O$_{3c}$ vacancy with one Si neighbor in ZrO$_{2}$ under Δμ(O) = −3 eV | VASP (PBEsol, Makov-Payne) | lattice relaxation energy for the first electron 0.800 eV | optical detrapping energy of the first captured electron 1.44 eV | effective correlation energy U -0.194 eV | binding energy E$_{b}$ 0.823 eV
threefold-coordinated F next to Sc in HfO$_{2}$ at Δμ(O) = −2.8 eV | Our DFT code (r²SCAN, Freysoldt) | lattice relaxation energy for the first electron 0.000 eV | optical detrapping energy of the first captured electron 0.000 eV | binding energy E$_{b}$ 0.537 eV